DFT results

Q: What does DD-PBE0 on HSE06 geometries give for Si on the Ga site complexed with O on the As site in cubic GaAs (charge -1, spin 1/2, about Cs symmetry, nucleus: As with 4 Ga at 2.44 to 2.68 Å, 2.68 Å from the atom with the most spin, mean of 2 alike) (remark: this charge is never the stable one)?
A: The ⁷⁵As NQCC is -25.6 MHz and the spin-up minus spin-down electron count in the atom's Voronoi cell is 0.052 electrons.